crystal; system; method; remark; mean length of the bonds involved in the stretch [angstrom]
H/Si(001)-(2×1) (fully covered apart from the reacting sites); band of the antisymmetric Ge-H stretch of GeH3 bonded to Ge (4 modes per cell) at the reacting site after the step Ge2H6(g) → GeH3* + GeH3* (at the two atoms of one dimer (bare Ge and bare Ge)), 2.4 nm² surface cell; DFT (PBEsol); the product may have lower forms; 1.536